Computed values

intermetallic Co2PtNi2(001) slab [C2/m, No. 12], 12.1 Å thin film; DFT (r2SCAN); D(E) averaged from about 0.2 eV below to about 0.2 eV above EF 0.920 states/eV per atom; spin polarization P close to the Fermi level -69.23 %; max. atomic spin moment ms 2.144 μB
Y4SnC2Bi [P-6m2], (11-20) surface, 3.6 Å film; HISS (remark: doubtful); CBM depth below vacuum 2.2 eV
HgSbP [P3m1, No. 156]; DFT (r2SCAN) (remark: doubtful: it relaxed to a cell whose proportions differ from the given one's by over 8%); volume 25 Å³ per atom
CsCl-type CaPd [Pm-3m, No. 221], B_i^0 defect, simulation box of 32 atoms; HSE03; D(E) averaged from about 0.4 eV below to about 0.4 eV above EF 0.357 states/eV per atom
intermetallic Pt3Cu2Al2 [R3m, No. 160]; DFT (r2SCAN); E_f -0.4 eV atom⁻¹
HgAlSCl [P3m1]; r²SCAN+D3(BJ)-ATM (remark: doubtful: it relaxed to a cell whose proportions differ from the given one's by over 8%); E_f -1.1 eV atom⁻¹
Ag2AuIn [P3m1], (11-20) surface, 7.5 Å film; DFT (PBEsol); workfunction 4.3 eV
Ba5P4 (barium phosphide) [Cmce, No. 64], (001) face, 4.2 Å thin film; mBEEF; ionization energy 2.0 eV